An O atom (neighbours Zn at 2.09 Å (which has 5 O), In at 2.14 Å (5 O), In at 2.15 Å (4 O), In at 2.15 Å (5 O); 2.48 Å from the defect) at an O vacancy holding two H (charge 0; as two H on metals; the missing O was bonded to 3 In and 1 Zn; nearest metals Zn at 1.9 Å, In at 2.2 Å, In at 2.2 Å, In at 2.3 Å and Zn at 3.0 Å) in amorphous InGaZnO4 (a-InGaZnO4) was studied in r2SCAN ΔSCF (remark: not checked against measurements; a learned potential made the glass), where its O 1s core-level binding energy shift relative to the O average in the defect-free film equals 0.19 eV. An O atom (bonded to 2 Si at 1.64 to 1.66 Å and 1 In at 2.43 Å; 5.4 Å from the defect's centre; 3.0 Å into the amorphous SiO2 from the interface) at an O vacancy (charge 0; 1.3 Å into the amorphous InGaZnO4 from the interface) in a stack of amorphous SiO2 on amorphous InGaZnO4 was studied in r2SCAN ΔSCF on HSE06 geometries (remark: atoms' shifts narrowly missed their lab check; one small model of the interface; includes a wider rearrangement of the stack; includes this model's interface dipole), where its O 1s binding energy shift relative to the average inside the defect-free amorphous InGaZnO4 equals 1.99 eV. Within HSE06 ΔSCF on r2SCAN geometries, the Ge_Ga defect in monoclinic gallium(III) oxide (charge +1, on the Ga site with 4 O at 1.84 to 1.87 Å, atom: O with 1 Ge at 1.78 Å and 3 Ga at 2.06 to 2.18 Å, 1.8 Å from the defect) (remark: such values missed their lab check) is found to have an O 1s binding energy shift with respect to the corresponding site in the pristine bulk of 0.86 eV and a ΔE_B(O 1s) relative to the perfect-crystal O site average of 0.96 eV. Within r2SCAN ΔSCF on HSE06 geometries, an O atom (bonded to 2 Si at 1.63 to 1.66 Å with an angle of 133°; 1.2 Å into the Si from the interface) in a stack of SiO2 on Si(001) (model 4) (remark: atoms' shifts narrowly missed their lab check; one small model of the interface; includes this model's interface dipole) is found to have an O 1s core-level shift with respect to the mean binding energy in the a-SiO2 interior of -1.32 eV. An O atom (bonded to 4 Hf at 2.15 to 2.33 Å; 2.2 Å into the amorphous HfO2 from the interface) in a stack of amorphous HfO2 film on amorphous SiO2 was studied in HSE06 ΔSCF (remark: atoms' shifts narrowly missed their lab check; one small model of the interface), where its O 1s core-level shift with respect to the mean binding energy in the a-HfO2 interior equals 0.00 eV. The Zr_Si-O_i associate in α-quartz silica in P3221 (charge -2, atom: O with 1 Si at 1.71 Å and 1 Zr at 1.96 Å, part of the defect) was studied in r2SCAN ΔSCF (remark: such values missed their lab check), where its ΔE_B(O 1s) relative to the perfect crystal equals -4.74 eV, its O 1s BE shift due to initial-state effects, relative to the perfect lattice equals -3.81 eV and its screening contribution to the O 1s binding-energy shift with respect to the pristine crystal equals -0.93 eV. The F_O-V_Zr associate in ordered Hf0.5Zr0.5O2 in Pc (polar orthorhombic phase, Hf and Zr in alternate (001) planes, charge -3, on the O site with 2 Zr at 2.04 to 2.16 Å and 1 Hf at 2.13 Å, atom: O with 2 Hf at 2.06 to 2.08 Å and 1 Zr at 2.12 Å, 2.3 Å from the defect) was studied in HSE06 ΔSCF on r2SCAN geometries (remark: such values missed their lab check), where its O 1s binding energy shift with respect to the corresponding site in the pristine bulk equals -1.31 eV and its ΔE_B(O 1s) relative to the perfect-crystal O site average equals -1.06 eV. An O atom (in C5MoO5; bonded to C, and to W of the surface; one of 2 alike) of reacted Mo(CO)6 (split into C5MoO5 (on W) and CO (on W)) on bare W(110) (coverage 0.88 per nm²) was studied in RPBE ΔSCF on r2SCAN+rVV10 geometries (remark: not checked against measurements; other products may be lower), where its O 1s XPS chemical shift (work function of the adsorbate-free surface added) from O bound to C in gas-phase molybdenum hexacarbonyl equals -4.23 eV. An O atom (in C5H7O2; bonded to C, and to Hf of the surface) of reacted acetylacetone (enol) (split into C5H7O2 (on Hf) and H (on N)) on aminated m-HfO2(001) surface with bridging NH2 and bridging OH coverages of 3.8 and 3.8 nm⁻², respectively (surface coverage 0.95 nm⁻²) was studied in PBEsol ΔSCF on r2SCAN+rVV10 geometries (remark: not checked against measurements; the surface is metastable, as it has a lower form; other products may be lower), where its O 1s binding energy minus that of O bonded to C in gaseous acetylacetone equals -0.79 eV. An O atom (bonded to 2 Si at 1.61 to 1.68 Å with an angle of 134°; 3.3 Å from the defect's centre; 0.8 Å into the amorphous SiO2 from the interface) at a Si dangling bond (backed by two Si and one Ge) (charge -1; 0.5 Å into the Si0.5Ge0.5 from the interface) in a stack of SiO2 on Si0.5Ge0.5(001) biaxially strained to the Si lattice constant was studied in PBEsol ΔSCF on HSE06 geometries (remark: atoms' shifts narrowly missed their lab check; one small model of the interface; the alloy is an ordered stand-in), where its O 1s binding energy shift relative to the average inside the defect-free amorphous SiO2 equals -1.58 eV, its oxygen 1s chemical shift excluding final-state screening, referred to the average photoemission line inside the amorphous SiO2 film without the defect equals -0.52 eV and its screening contribution to the O 1s binding-energy shift with respect to the average inside the a-SiO2 without the defect equals -1.06 eV. An O atom (neighbours In at 2.00 Å (which has 6 O), In at 2.10 Å (6 O), In at 2.10 Å (5 O); 3.4 Å from the defect) at an O vacancy (charge 0; the missing O was bonded to 2 In and 2 Zn; nearest metals Zn at 1.6 Å, In at 1.7 Å, In at 2.4 Å, Zn at 2.4 Å and Zn at 3.7 Å) in amorphous In-Ga-Zn oxide (In:Ga:Zn = 2:1:3) was studied in r2SCAN ΔSCF (remark: not checked against measurements; a learned potential made the glass), where its O 1s core-level binding energy shift relative to the O average in the defect-free film equals -0.59 eV. Within PBEsol ΔSCF on r2SCAN geometries, a vacancy of Al next to interstitial H in α-Al2O3 in R-3c (charge -2, atom: O with 1 H at 0.99 Å and 3 Al at 1.87 to 1.99 Å, 1.0 Å from the defect) (remark: such values missed their lab check) is found to have a ΔE_B(O 1s) relative to the perfect crystal of 0.69 eV. Within LAK ΔSCF on r2SCAN geometries, an O atom (neighbours In at 2.04 Å (which has 5 O), In at 2.06 Å (6 O), In at 2.09 Å (5 O)) in amorphous In2O3 (a-In2O3) (no defects, quench #2) (remark: not checked against measurements; a learned potential made the glass) is found to have an O 1s core-level binding energy shift relative to the O average in the defect-free film of -0.24 eV. An O atom (bonded to 2 Si at 1.61 Å with an angle of 132°; 6.1 Å into the amorphous SiO2 from the interface) in a stack of o-Hf0.5Zr0.5O2(100)/a-SiO2 heterostructure was studied in PBEsol ΔSCF on HSE06 geometries (remark: atoms' shifts narrowly missed their lab check; one small model of the interface; the alloy is an ordered stand-in; includes this model's interface dipole), where its O 1s core-electron binding-energy shift ΔE_b against the site-averaged value inside orthorhombic Hf0.5Zr0.5O2 equals 1.73 eV, its initial-state part of the O 1s shift (relative to the mean line inside the orthorhombic Hf0.5Zr0.5O2) equals 0.02 eV and its final-state (screening) part of the O 1s shift (relative to the mean line inside the orthorhombic Hf0.5Zr0.5O2) equals 1.71 eV. Within PBEsol ΔSCF on r2SCAN geometries, the O_C-O_C associate in cubic diamond (carbon) (charge -2, atom: O with 2 C at 1.36 to 1.37 Å, part of the defect) (remark: such values missed their lab check) is found to have an O 1s binding energy minus that of interstitial oxygen in charge state 0 of -2.04 eV. An O atom (bonded to C, and to Ru of the surface) of intact adsorbed acetic acid on bare Ru(0001) (coverage 0.99 per nm²) was studied in r2SCAN ΔSCF on r2SCAN+rVV10 geometries (remark: not checked against measurements), where its ΔBE(O 1s) vs. O bonded to C in AcOH(g) (adsorbate-free surface work function Φ added) equals -0.87 eV, its O 1s binding-energy shift excluding final-state relaxation, relative to O bound to C in gaseous AcOH and aligned to the vacuum level by adding the adsorbate-free work function equals 2.23 eV and its final-state contribution to the O 1s core-level shift relative to O bonded to C in gas-phase AcOH, with the work function of the adsorbate-free surface added equals -3.10 eV. Within LAK ΔSCF on r2SCAN geometries, an O atom (neighbours Ga at 1.89 Å (which has 5 O), Zn at 1.97 Å (4 O), In at 2.02 Å (4 O); 3.06 Å from the defect) at an O vacancy holding two H (charge 0; as two H on metals; the missing O was bonded to 2 In, 1 Ga and 1 Zn; nearest metals In at 1.6 Å, Ga at 1.8 Å, Zn at 2.7 Å, In at 3.3 Å and Ga at 3.8 Å) in a-InGaZnO (In:Ga:Zn = 1:3:2) (remark: not checked against measurements; a learned potential made the glass; the structure isn't a minimum in HSE06; includes a lasting rearrangement of the glass) is found to have an O 1s core-level binding energy shift relative to the O average in the defect-free film of -0.44 eV. An added O atom (bonded to 6 Ti at 2.12 to 2.25 Å; 1.1 Å into the electrode from the electrode's outer plane that the polarization points towards) at O on N's site (1.1 Å into the electrode from the electrode's outer plane that the polarization points towards) in a stack of orthorhombic Hf0.5Zr0.5O2 between TiN(111) electrodes with 5.6 more O per nm² was studied in LAK ΔSCF on r2SCAN geometries (remark: atoms' shifts narrowly missed their lab check; one small model of the interface; the oxide has a head-to-head domain wall; the shift's zero is unsure by a few tenths of an eV; includes this model's interface dipole), where its core-level O 1s binding-energy shift (relative to the mean line 3 to 5.5 Å from the metal in the orthorhombic Hf0.5Zr0.5O2 without the defect) equals 0.25 eV. An O atom (in ClMoO2; bonded to Mo, and to Zn of the surface) of the adsorbed product of the step MoO2Cl2 → MoO2Cl* + Cl* on bare w-ZnO(10-10) (surface coverage 0.75 nm⁻²) was studied in r2SCAN ΔSCF on r2SCAN+rVV10 geometries (remark: not checked against measurements; the product may have lower forms; less sure, as electrons probably drifted into a level that the hole pulls down), where its O 1s BE shift (reference: O attached to Mo in MoO2Cl2 vapor) equals -2.29 eV and its O 1s BE shift due to final-state effects, referenced to O bound to Mo in MoO2Cl2 vapor equals -1.71 eV. An O atom (neighbours Zn at 1.91 Å (which has 4 O), Zn at 1.98 Å (3 O), In at 2.11 Å (6 O)) in amorphous In-Ga-Zn oxide (In:Ga:Zn = 2:2:1) (defect-free, quenched sample 3) was studied in LAK ΔSCF on r2SCAN geometries (remark: not checked against measurements; a learned potential made the glass), where its O 1s core-level binding energy shift relative to the O average in the defect-free film equals -0.70 eV. The As_Si-O_C associate in 4H-silicon carbide (4H polytype, charge +1, on the C site with 4 Si at 1.88 to 1.90 Å and the Si site with 4 C at 1.88 to 1.89 Å, atom: O with 3 Si at 1.78 to 1.83 Å, part of the defect) was studied in PBEsol ΔSCF on r2SCAN geometries (remark: such values missed their lab check), where its O 1s XPS chemical shift vs. O on the C site (q = +2) equals -1.18 eV. An O atom (in C2H4O2; bonded to C, and to Si of the surface) of reacted acetic acid (inserted into a surface Si-Si bond) on Si(100)-(2×1) with one OH and one H coadsorbed on each dimer in a non-alternating arrangement along the row (surface coverage 0.85 nm⁻²) was studied in HSE06 ΔSCF on r2SCAN+rVV10 geometries (remark: not checked against measurements; other products may be lower), where its O 1s BE shift (reference: O attached to C in AcOH vapor) equals -2.04 eV. An O atom (neighbours Zn at 1.88 Å (which has 4 O), Zn at 1.94 Å (4 O), Zn at 2.00 Å (4 O); 1.52 Å from the defect) at an O vacancy holding one H (charge -1; as H on metal; the missing O was bonded to 1 Ga and 2 Zn; nearest metals Zn at 1.6 Å, Zn at 1.9 Å, Ga at 2.0 Å, Zn at 2.9 Å and Ga at 3.3 Å) in amorphous In-Ga-Zn oxide (In:Ga:Zn = 1:1:2) was studied in HSE06 ΔSCF on r2SCAN geometries (remark: not checked against measurements; a learned potential made the glass; it may ionize in a larger cell; metals trap two of the electrons, and in HSE06 such forms are almost never as stable as charge +1; without the cell's charged background, about 0.2 eV higher per unit of positive charge), where its O 1s core-level binding energy shift relative to the O average in the defect-free film equals -1.46 eV. Within PBEsol ΔSCF on HSE06 geometries, an O atom (bonded to 2 Zn at 2.02 to 2.12 Å, 1 Hf at 2.10 Å and 1 In at 2.34 Å; 2.7 Å from the defect's centre; 1.0 Å into the amorphous InGaZn4O7 from the interface) at an O vacancy with added F (charge +1; 0.3 Å into the amorphous InGaZn4O7 from the interface) in a stack of amorphous HfO2 film on amorphous InGaZn4O7 (remark: atoms' shifts narrowly missed their lab check; one small model of the interface) is found to have an O 1s binding energy shift relative to the average inside the defect-free amorphous InGaZn4O7 of -0.53 eV, an oxygen 1s chemical shift excluding final-state screening, referred to the average photoemission line inside the amorphous InGaZn4O7 film without the defect of -0.46 eV and a screening contribution to the O 1s binding-energy shift with respect to the average inside the a-InGaZn4O7 without the defect of -0.07 eV.